DD-PBE0 on HSE06 geometries run on 4H-SiC in P63mc, Mg on Si's site next to P on C's site, 4H polytype, charge 0, spin 1/2, on the quasi-cubic site of C and the quasi-cubic site of Si, about Cs symmetry, nucleus: Si with 3 C at 1.86 to 1.88 Å and 1 P at 2.15 Å, 5.21 Å from the atom with the most spin finished: ∫(ρ↑ − ρ↓) dV over the atom's Voronoi cell = 0.012 electrons
r2SCAN+rVV10 run on AlN(0001) face with θ_OH = 3/4 and θ_H2O = 1/4 on the topmost Al sites, etch step *Al + *OH + HCl(g) + H2O(g) → *Al-Cl + H2O(g) + H2O(g) (HCl turning OH into H2O, with H2O as the proton's relay), A_cell = 1.00 nm² (remark: other bonds change too; the polar slab has an unscreened field; the product has a lower form; the surface is metastable, as it has a lower form) finished: length of the newly formed Al–Cl bond in the product = 2.40 angstrom
r2SCAN run on amorphous In-Zn mixed oxide with a molar In-to-Zn ratio of 1:2, O atom (bonded to 2 In and 2 Zn; 3.92 Å from the defect) at interstitial H (charge +1; as a hydroxyl; nearest metals Zn at 2.2 Å, Zn at 2.5 Å, In at 2.6 Å, In at 2.6 Å and In at 2.8 Å) (remark: such values missed their lab check; a learned potential made the glass) finished: ¹⁷O quadrupolar coupling constant C_Q = 2.03 MHz, EFG asymmetry parameter η = 0.86
PBEsol on r2SCAN geometries run on Ni2Si in Pnma, Co migration by the interstitial mechanism, axes b < a < c (remark: not checked against measurements) finished: activation energy for migration in the [010] direction = 0.40 eV, barrier to long-range 3D migration = 0.50 eV, dissolution energy of Co at the rate-limiting saddle point (reference: bulk cobalt) = 3.80 eV, energy of the true interstitial relative to the lowest-energy configuration, in which it occupies a host site = 0.12 eV, diffusion barrier between interstitial sites, excluding paths that rest on a host atom's site = 0.55 eV
harmonic transition-state theory on RPBE//rev-vdW-DF2 run on H loss from SiH4* to give SiH3* and H* on the Si-terminated (10-12) facet of TaSi2 already carrying 11.8 Si adatoms per nm², slab cell with a surface area of 1.53 nm² finished: log10 k_b (s⁻¹ per site, unit coverages) at 300 °C = -2.2, log10 of the probability of reaction per surface impingement from the gas at 300 °C = -8.1
RPBE on rescaled r2SCAN geometries run on Cu in Fm-3m, no. 225, Co_Cu-C_i pair, 108-site supercell, pair separation 3.11 Å, 3 common host neighbors, C coordinated by 6 Cu (remark: not checked against measurements) finished: binding energy (positive for attraction) = -0.023 eV
r2SCAN run on Si in Fd-3m, Ru on Si's site at the Lomer edge dislocation, Burgers vector 1/2⟨110⟩, line along ⟨110⟩, glide plane (001), core structure: 5/7 ring, one defect per 15.4 Å of line (remark: the crystal between the cell's cores is strongly sheared) finished: nearest-neighbor distance of Ru in bulk, q = 0 = 2.31 angstrom, Löwdin partial charge of Ru in the bulk for the 0 charge state = 0.07 e, relaxation volume in the bulk, charge state 0 = -2.9 Å3
r2SCAN+rVV10 run on single O atom on free-standing monolayer 1H-WSe2 with two Se vacancies, one per face, as close together as possible, at the saddle point for passage through the sheet (remark: bonds of the sheet break open) finished: total magnetic moment μ_tot (spin contribution) = 2 Bohr magnetons
HISS run on Ge_3≡Ge• with added OH near the interface of HfO2 on Ge(001), 0.6 Å from the bottom HfO2/Ge(001) interface (interface 2), on the Ge side (remark: one site in one model; shallow levels aren't counted; a lower structure may be missing; the passivant also bonds to other atoms; a nearby site is lower; a lower state of another sort isn't counted; its depth differs with its charge) finished: defect charge stable across the Ge bandgap = 0.00 e
DD-RSH-CAM run on ordered GeSe0.75S0.25 in P-1, no. 2, Sb dopant on a Se site (SbSe), alloy with ordered site occupancy, 2i crystallographic site with 3 adjacent germanium atoms, 2.57 Å away on average finished: shortest Sb–Ge bond length, q = 0 = 2.72 angstrom, off-center displacement of Sb (charge state 0) = 0.14 angstrom, shortest Sb–Ge bond length, q = -1 = 2.70 angstrom, off-center displacement of Sb (charge state -1) = 0.14 angstrom
LDA run on perovskite SrTiO3:Ca,Hf (6 Ca_Sr + 6 Hf_Ti per 8 f.u.), one SQS realization, zero-stress geometry, s.g. P1, a ≤ b ≤ c in pseudocubic notation (remark: not checked against measurements; the perovskite cell's tilts and polarity may come from its cation order; the cell is polar, so this may be a frozen ferroelectric's response; omits the quantum motion that keeps real SrTiO3 non-polar; includes local shifts around the defects) finished: ionic polarization calculated from formal charges = 7.6 μC/cm²
r2SCAN+rVV10//rev-vdW-DF2 run on the reaction HCOOH* → COOH* + H* on Ir(111) precovered with 3.1 acac per nm², 1.61 nm² cell, acac: acetylacetonate (remark: the same calculation in rev-vdW-DF2 missed its lab check on clean surfaces' barriers; the layer has a lower arrangement that the search missed; counts from the reactant's rearranged layer; the top may be too high, as its layer is in a higher form than the reactant's; the search may have missed a lower arrangement of the layer; it binds differently on the clean surface; the clean surface's cell may differ in width) finished: transition-state destabilisation relative to the clean surface, both energies referenced to the gas (positive = less stable) = 0.00 eV
r2SCAN with a full core hole run on amorphous In-Ga mixed oxide with a molar In-to-Ga ratio of 3:1, O atom (neighbours Ga at 1.97 Å (which has 5 O), Ga at 2.05 Å (6 O), In at 2.33 Å (6 O), In at 2.33 Å (6 O)), pristine structure from quench run 6, 1 eV line broadening, absolute energy scale set by the measured peak of ZnO (remark: not checked against measurements; a learned potential made the glass) finished: O K-edge XANES peak height (absolute cross section, peak 1 of 3) = 0.94 Mb, peak absorption cross section at the oxygen K edge (2nd peak out of 3) = 0.60 Mb, maximum cross-section of the 3rd of 3 peaks in the O K-edge absorption spectrum = 0.92 Mb
rev-vdW-DF2 run on alpha-cristobalite SiO2 (101) surface carrying 4.9 × 10¹⁴ single silanols/cm², band of the C-O stretch of CO bonded to Ru (the higher in wavenumber of 2 such; one mode per cell) at the reacting site before the step O-Ru(C5H5)(CO)2* + H2O → O-Ru(OH)(CO)2* + CpH (earlier: RuCpEt(CO)2 binds at O-H and loses Et as C2H6), 1.6 nm² per periodic cell finished: mean bond distance of the stretching bonds = 1.157 angstrom
HSE06 run on hexagonal GaN, F–Sc defect pair (FN–ScGa), overall spin moment 0 μB when the defect charge is +2, 1 μB when it is +1 (remark: one charge is never the lowest (negative U); such values missed their lab check) finished: E_rel (q = +2, from the q = +1 geometry) = 1.49 eV
DLPNO-CCSD(T)/CBS//B3LYP-D4 plus ωB97M-V/SMD solvation run on hydrolysis of the Si–N bond in the silicon nitride cluster model SiF3-NHSiH3 by water in aqueous solution, associative pathway in pure water, 4 extra explicit H2O (remark: this method missed its lab check; rough, as its top isn't a saddle; ωB97M-V's Si-N barriers are far below those from measured etch rates) finished: largest free energy barrier at 25 °C measured from the reactants or any preceding minimum = 30.5 kJ mol⁻¹, log10 of the per-bond transition state theory rate in s⁻¹ at 25 °C in pure H2O = 7.5